Task: estimate the HISS result for a substitutional nitrogen impurity (N_O) in an amorphous oxide of In and Zn in the atomic ratio 1:3 (site: O, original first shell: 3 Zn at 1.95/2.00/2.03 Å + 1 In at 2.05 Å) (remark: a learned potential made the glass; not checked against measurements, and a related check on crystals missed; one site in one model).
Answer: (+1/-1) CTL below the CBM 1.18 eV and (+1/-1) CTL above the VBM 1.68 eV

Task: estimate the HISS result for F on O's site in amorphous In-Ga-Zn oxide (In:Ga:Zn = 2:1:2) (at an O site originally bonded to Zn at 2.01 Å, In at 2.08 Å, In at 2.19 Å, In at 2.24 Å) (remark: a learned potential made the glass; not checked against measurements; one site in one model; the ion has left its site, so it's more like an interstitial near a neutral vacancy).
Answer: (+1/-1) CTL below the CBM -0.18 eV